{"compound": "rutile TiO2", "space_group": "P4_2/mnm", "system": "Si_i", "method": "r²SCAN with HSE06 band edges + a polaron self-interaction correction", "remark": "a lower state may be missing; the host's gap is unsure", "transition level ε(4+/3+) measured from the VBM [eV]": 3.19, "transition level ε(4+/3+) measured down from the CBM [eV]": 0.19}
{"compound": "Ge1 Si3", "space_group": "P-4m2", "system": "Pd_Ge, ordered alloy", "method": "DD-RSH-CAM", "remark": "less sure for a partly filled d or f shell; this method missed its lab check", "transition level ε(1+/0) measured from the VBM [eV]": 0.14, "transition level ε(1+/0) measured down from the CBM [eV]": 0.76}
{"compound": "Mn_Mo–V_Te complex in free-standing monolayer 2H-MoTe2", "method": "r²SCAN+rVV10 + SOC", "remark": "such values missed their lab check", "transition level ε(1−/2−) measured from the VBM [eV]": 1.46, "transition level ε(1−/2−) measured down from the CBM [eV]": -0.43, "position of the -1/-2 defect transition level relative to E_vac [eV]": -3.48}
{"compound": "4H-SiC", "system": "Fe_i", "method": "r²SCAN with HSE06 band edges", "remark": "a lower state may be missing; less sure for a partly filled d or f shell; the host's gap may be too narrow", "transition level ε(2+/1+) measured from the VBM [eV]": 1.31, "transition level ε(2+/1+) measured down from the CBM [eV]": 1.82, "transition level ε(1+/0) measured from the VBM [eV]": 1.68, "transition level ε(1+/0) measured down from the CBM [eV]": 1.45, "transition level ε(0/1−) measured from the VBM [eV]": 2.44, "transition level ε(0/1−) measured down from the CBM [eV]": 0.70}
{"compound": "vacancy of S beside a vacancy of S in the same plane in free-standing monolayer MoSSe (Janus 2H)", "method": "r²SCAN+rVV10 + SOC", "remark": "the same atoms are lower as another defect; such values missed their lab check", "transition level ε(1+/0) measured from the VBM [eV]": -0.13, "transition level ε(1+/0) measured down from the CBM [eV]": 1.73, "position of the +1/0 defect transition level relative to E_vac [eV]": -5.95, "transition level ε(0/1−) measured from the VBM [eV]": 1.36, "transition level ε(0/1−) measured down from the CBM [eV]": 0.24, "position of the 0/-1 defect transition level relative to E_vac [eV]": -4.46}
{"compound": "interstitially incorporated Ca in amorphous SiO2", "system": "ensemble mean over amorphous models, lowest-energy site in each", "method": "r²SCAN+rVV10 on r²SCAN geometries", "remark": "not checked against measurements; a learned potential made the glass", "transition level ε(2+/0) measured from the VBM [eV]": 3.85}
{"compound": "zincblende CdS", "system": "Sb_S", "method": "r²SCAN with HSE06 band edges", "remark": "a charge may not be stable; an unsure finite-size correction; may be too deep; this method missed its lab check", "transition level ε(5+/3+) measured from the VBM [eV]": 0.03, "transition level ε(5+/3+) measured down from the CBM [eV]": 2.07}
{"compound": "Al3 N4 Y1", "space_group": "Cm", "system": "Si_Y, ordered alloy", "method": "r²SCAN with HSE06 band edges + a hydrogenic model with r²SCAN's band mass", "remark": "the host's gap may be too narrow; this method missed its lab check", "transition level ε(1+/0) measured from the VBM [eV]": 3.67, "transition level ε(1+/0) measured down from the CBM [eV]": 0.04}